DFT results

HSE06 hybrid DFT run on β-Ga2O3 in C2/m, Be on Ga's site next to Cl on O's site, in its lowest form at each charge (remark: the spin is unsure; not checked against measurements) finished: ΔV_rel (q = +2, EF = EV) = 3.1 Å³, charge-state +2 relaxation volume, Fermi level pinned to the conduction band edge = 18.0 Å³, gradient of formation energy against tensile biaxial strain, (001) plane, charge +2, p-type limit (EF at VBM) = 87 meV/%, strain sensitivity of the charged-state formation energy at the VBM, q = +2, uniaxial tensile stress along [100], signed per unit tensile strain = 85 meV/%
LAK on r²SCAN geometries run on amorphous In-Ga-Zn oxide (In:Ga:Zn = 2:1:2), O atom (bonded to 1 In, 1 Ga and 2 Zn at 1.89 to 2.46 Å), defect-free, quenched sample 6 (remark: such values missed their lab check; a learned potential made the glass) finished: ¹⁷O quadrupole coupling C_Q (eQV_zz/h) = -2.08 MHz
rev-vdW-DF2 run on subsurface interstitial F under the stepped Rh(211) surface, the most weakly bound atom of an adsorbed layer of 5.6 F atoms/nm² (4 per cell), with the others left on the surface, most stable site up to 2.15 Å deep (remark: metastable, as a structure with a displaced host atom lies lower) finished: F local vibrational mode (LVM) frequency, lowest of three, host frozen = 350 1/cm, F local vibrational mode (LVM) frequency, middle of three, host frozen = 397 1/cm, F local vibrational mode (LVM) frequency, highest of three, host frozen = 400 1/cm
HSE06 at r²SCAN's lattice run on wurtzite GaN in P63mc, As on N's site next to B on Ga's site, charge 0, Cs symmetry, local vibrational mode: the highest of 5 finished: harmonic vibrational wavenumber = 856 1/cm